AlGaSSe2 (Pmm2, #25), SL with (m, n) = (2, 2) by r2SCAN meta-GGA -> hole mass (harmonic mean over directions) 0.514 m_e, median energy of the optical transitions 6.415 eV
KBaSb (P63/mmc) by HSEsol -> hole mass (harmonic mean over directions) 0.183 m_e, shear modulus (Hill average) 14.94 GPa, Young's modulus (Hill average) 37.58 GPa, elastic constant C11 47.04 GPa, elastic constant C12 26.17 GPa, elastic constant C13 9.75 GPa
Cd3Zn3S2Te4 (Pm, #6) by DFT (PBEsol) (remark: doubtful: the gap is so narrow that the bands may be inverted) -> hole mass (harmonic mean over directions) 0.151 m_e
YLuBi2O8 (P-1), 2 + 2 superlattice by r2SCAN meta-GGA -> hole mass (harmonic mean over directions) 3.227 m_e